First-principles data

crystal; case; method; remark; result
gas-phase reaction Nb(NtBu)(OiPr)3 → Nb(NtBu)H(OiPr)2 + Me2CO; -; transition-state theory on PBE0-D3(BJ); "not checked against measurements; the saddle lies below the separated products"; "log10 of the first-order rate coefficient at the high-pressure limit, in s⁻¹, at 200 °C -7.1; log10 of the first-order rate coefficient at the high-pressure limit, in s⁻¹, at 300 °C -3.4; log10 of the first-order rate coefficient at the high-pressure limit, in s⁻¹, at 400 °C -0.8"
near-interface oxygen vacancy in a-Al2O3/a-InGa3Zn2O8; 0.8 Å into the amorphous InGa3Zn2O8 from interface 2, total charge +1, reaction: H in the O vacancy → the vacancy + H on a nearby anion; DFT-HSE06; "one path at one site in one model; not checked against measurements"; "activation energy of the forward reaction 1.92 eV; reverse reaction barrier 0.95 eV; reaction energy 0.97 eV"